1. ordered Ti2BiSb2.5As0.5 in Amm2, orthorhombic, +2.4% biaxial strain parallel to (010), zero out-of-plane strain: r2SCAN lowest optical phonon frequency at Γ (imaginary shown as negative) 57.01 cm⁻¹
2. NaLiH4O2BrI in Pm: PBEsol lowest optical phonon frequency at Γ (imaginary shown as negative) 21.29 cm⁻¹, orientationally averaged electronic relative permittivity εr,∞ 3.004, n∞ (orientational average) 1.733